compound	symmetry	functional	intrinsic Seebeck coefficient along the a axis at 600 K [uV/K]	intrinsic Seebeck coefficient along the a axis at 900 K [uV/K]	undoped thermopower at 600 K with ∇T along c [uV/K]	undoped thermopower at 900 K with ∇T along c [uV/K]
Ta2Rh2GaSb (tantalum rhodium gallium antimonide)	I-42d, No. 122	HSE06 with spin–orbit coupling	-546	-487	-790	-563